SmRh3B2 (P6/mmm) by r2SCAN meta-GGA → formation enthalpy -0.75 eV/atom
ordered CrAs0.5P0.5 (Pmma) by r2SCAN meta-GGA → formation enthalpy -0.46 eV/atom
L21 InMnCu2 by r2SCAN meta-GGA → formation enthalpy -0.06 eV/atom
spinel magnesium scandium selenide (Fd-3m) by r2SCAN+rVV10 → formation enthalpy -1.83 eV/atom
CrB-type RhTh by r2SCAN meta-GGA → formation enthalpy -1.00 eV/atom [expt.: formation enthalpy -232.6 kJ/mol, or -1.205 eV/atom (orthorhombic, 298 K)]
ordered W0.25Mo1.75N3 (C2) by r2SCAN meta-GGA → formation enthalpy -0.49 eV/atom
In2O3 (P-3m1) by r2SCAN+rVV10 → formation enthalpy -1.75 eV/atom [expt.: In2O3 (bixbyite, Ia-3): formation enthalpy -926 kJ/mol, or -1.92 eV/atom]
Ir2OsNi (P4/mmm) by r2SCAN meta-GGA → formation enthalpy 0.02 eV/atom
K3WP3 (P213) by r2SCAN+rVV10 → formation enthalpy -0.13 eV/atom
Cd2Ni7B7 (Imma) by r2SCAN meta-GGA → formation enthalpy -0.19 eV/atom
La3Sc (Pm-3m) by DFT (PBE) → formation enthalpy 0.04 eV/atom
LaMg3Ru2 (P6/mmm) by r2SCAN meta-GGA → formation enthalpy 0.07 eV/atom
HgCs2F4 (I4/mmm) by r2SCAN meta-GGA → formation enthalpy -2.40 eV/atom
GdBC (P-6m2) by r2SCAN meta-GGA → formation enthalpy -0.30 eV/atom
Rh2EuAs2 (I4/mmm) by r2SCAN meta-GGA → formation enthalpy -0.92 eV/atom
Al3LiB2O8 (P2_1/c) by r2SCAN meta-GGA → formation enthalpy -2.98 eV/atom